With transition-state theory on RPBE//r2SCAN+rVV10, we obtain for the etch step (*O)SiF3 + HF(g) + H2O(g) → *OH + H2O(g) + SiF4(g) (HF breaking the last Si-O back bond, with H2O as the proton's relay; once the site has reacted with 2 HF) on a-SiO2 slab carrying 1.4 free OH per nm² of surface (at the Si that starts bonded to F at 1.56, F at 1.57, F at 1.58 and O at 1.59 Å, whose 1.59 Å bond breaks, 1.45 nm² cell) (remark: r2SCAN+rVV10 missed its lab check on barriers; one patch of a glass that a learned potential made; one site of one small amorphous model; the surface is metastable, as it has a lower form) a common logarithm of the rate coefficient in s⁻¹ for crossing the barrier from the adsorbed state at 25 °C of 2.0 and a common logarithm of the rate coefficient in s⁻¹ for crossing the barrier from the adsorbed state at 250 °C of 5.9.

Calculations on the reaction Ga(CH3)2* → GaCH3* + CH3* (decomposition of an adsorbed fragment; the group's CH3 moves to a surface Ge atom that is three or more bonds from its site, and its Ga atom bonds to a surface Ge atom that is bonded to its site) at neighbouring atoms of two dimers in one row (Ge-Ga(CH3)2 and Ge-CH3) on otherwise bare Ge(001)-(2×1) (2.56 nm² cell) with transition-state theory on r2SCAN+rVV10 (remark: this method missed its lab check on barriers; a lower path may exist; the surface rearranged as it relaxed) yield a common logarithm of the reaction rate constant over the barrier (s⁻¹) at T = 300 °C of 6.2, a common logarithm of the reaction rate constant over the barrier (s⁻¹) at T = 400 °C of 7.0 and a common logarithm of the reaction rate constant over the barrier (s⁻¹) at T = 500 °C of 7.6.

Calculations on the etch step (*N)2SiF2 + HF(g) + H2O(g) → (*N)SiF3 + *NH + H2O(g) (HF breaking the Si-N back bond, with H2O as the proton's relay; once the site has reacted with 1 HF) on amorphous Si3N4 with NH2 and NH surface densities of 4.3 and 4.3 nm⁻² (at the Si that starts bonded to F at 1.59, F at 1.61, N at 1.73 and N at 1.75 Å, whose 1.73 Å bond breaks, 1.16 nm² cell) with transition-state theory on rev-vdW-DF2//r2SCAN+rVV10 (remark: r2SCAN+rVV10 missed its lab check on barriers; a proton is already shared or passed in the adsorbed state; its edge-sharing tetrahedra may be unusually reactive; one patch of a glass that a learned potential made; one site of one small amorphous model; the surface is metastable, as it has a lower form) yield a common logarithm of the rate coefficient in s⁻¹ for crossing the barrier from the adsorbed state at 25 °C of -11.7, a common logarithm of the rate coefficient in s⁻¹ for crossing the barrier from the adsorbed state at 250 °C of -1.6 and a common logarithm of the rate coefficient in s⁻¹ for crossing the barrier from the adsorbed state at 600 °C of 3.7.